LDA predicts that tetragonal magnesium bismuth oxide (MgBi2O6) (space group P42/mnm) (ε_biax = -0.5% in the (001) plane) has a mean atomic volume of 12.6 Å3/atom.